Calculated properties

Calculations on orthorhombic Ir$_{3}$NbTa$_{2}$ [Imma] with r2SCAN meta-GGA yield a Nb-site field-gradient asymmetry parameter of 0.75.
Calculations on Ba12CaAu6 [Im-3] with r2SCAN meta-GGA yield an Au-site field-gradient asymmetry parameter of 0.21, an Au quadrupolar coupling magnitude of 262 MHz and an Au NQR frequency ν$_{NQR}$ (highest line) of 132 MHz.